Calculated properties

Compound  System  Functional  Remark  Mean bond length ⟨r⟩ of the stretching bonds [angstrom]
(101) facet of SiO2 (α-cristobalite) terminated by NH2 at an areal density of 4.9 nm⁻²  band of the symmetric N-H stretch of weakly hydrogen-bonded NH2 bonded to Si (the lower in wavenumber of 2 such; 4 modes per cell) at the reacting site before the step N-H* + HfCl4 → N-HfCl3* + HCl, slab model with a cell area of 1.6 nm²  DFT (PBEsol)  one of several forms of this termination  1.033